(101) face of alpha-cristobalite SiO$_2$ carrying 4.9 hydroxyls per square nanometre as single silanols, N atom (in C6H18N3Zr; bonded to 2 C and Zr; one of 3 alike) of the adsorbed product of the step O-H* + Zr(NMe2)4 → O-Zr(NMe2)3* + HNMe2, adsorbed at an areal density of 0.61/nm² by r2SCAN ΔSCF on r2SCAN+rVV10 geometries (remark: not checked against measurements; the product may have lower forms) => ΔBE(N 1s) relative to N bound to 2 C and Zr in Zr(NMe2)4(g) 0.28 eV, initial-state term of the N 1s BE shift against N bonded to 2 C and Zr in tetrakis(dimethylamido)zirconium(IV) vapour 0.77 eV, final-state (screening) part of the N 1s shift (relative to N bonded to 2 C and Zr in gaseous Zr(NMe2)4) -0.49 eV